{"formula": "Co6Ge3TiZr2", "sg": "Immm, #71", "xc": "r²SCAN", "average distance d_avg from Zr to the 8 nearest atoms [Å]": 2.615}